r2SCAN+rVV10 gives the band of the rock of CH2 bonded to C and Si (mixed with the rock of CH2 bonded to two C; the lower in wavenumber of 2 such; one mode per cell) at the reacting site after the step O-H* + Si(nPr)(OMe)3 → O-Si(nPr)(OMe)2* + MeOH on amorphous SiO2 with a surface OH density of 4.1 nm⁻² (1.5 nm² per periodic cell) (remark: not checked against measurements; one small patch, and a learned potential made the glass; the product may have lower forms; less sure, as it couples to atoms that were held) an infrared intensity (per cell, field normal to the surface) of 6.9 km/mol.
PBEsol gives the band of the bend of SiH bonded to three Si (mixed with the bend of SiH bonded to Ge and two Si; 4 modes per cell) at the reacting site after the step Cl* + H* → HCl(g) (at two bonded surface atoms (Si-Cl and Ge-H)) on otherwise H-covered Si(110) (1.3 nm² cell) (remark: not checked against measurements; the product may have lower forms; rough, from few k-points) an infrared intensity (per cell, summed over both in-plane directions) of 1200 km/mol.